Computed values

- Sc-Ag-In compound Sc2AgIn3 (#25): r2SCAN formation energy from the elements -0.40 eV per atom
- C22H18N4O4 (#2): r2SCAN+rVV10 K_0 18 GPa
- Ir2VGa (P4/mmm): r2SCAN V/N 13.8 Å³/atom
- Ba-Mg-Zn-Al compound BaMgZn2Al (#119): r2SCAN electric field gradient V_zz at Ba 2.96 ×10²¹ V/m², asymmetry parameter η of the Ba EFG tensor 0.00, magnitude of the Ba quadrupole coupling constant 16.9 MHz, highest zero-field quadrupole resonance frequency of the Ba nuclei 8.45 MHz, electric field gradient V_zz at Mg 0.52 ×10²¹ V/m², asymmetry parameter η of the Mg EFG tensor 0.00
- lanthanum platinum gold nitride La6PtAu2N (#14): r2SCAN V/N 28.4 Å³/atom
- Sc2IrGa (Fm-3m): r2SCAN distance between the nearest scandium and gallium atoms 2.84 angstrom, distance between the nearest scandium and iridium atoms 2.84 angstrom
- thallium calcium thorium selenide Tl2CaThSe4 (#10): r2SCAN+rVV10 electron effective mass m* 1.50 m_e
- Sc-Cu-Zn compound Sc5CuZn4 (#123): r2SCAN imaginary part of the dielectric constant due to interband transitions at 3 eV 11, imaginary part of the dielectric constant due to interband transitions at 5 eV 8.3
- K2NaInI4 (P2/m): r2SCAN+rVV10 valence-band hole effective mass at an angle of 4° to the reciprocal axis c* 0.80 m_e, m_h* (∥ b) 3.5 m_e, m_h* (4° from a) 5.1 m_e
- potassium yttrium selenide KYSe2 (#166): r2SCAN+rVV10 mean atoms-in-molecules (AIM) charge on K 0.80 e, mean atoms-in-molecules (AIM) charge on Y 1.98 e, mean atoms-in-molecules (AIM) charge on Se -1.39 e
- Mg-Ga-Sn compound Mg4GaSn2 (#1): r2SCAN ρλ product along the least favorable axis 42.6 ×10⁻¹⁶ Ω m²
- Ta-W-Mo compound TaW2Mo (#47): r2SCAN reflectivity at 450 nm 53 %, reflectivity at 550 nm 53 %, reflectivity at 633 nm 58 %, reflectivity at 650 nm 59 %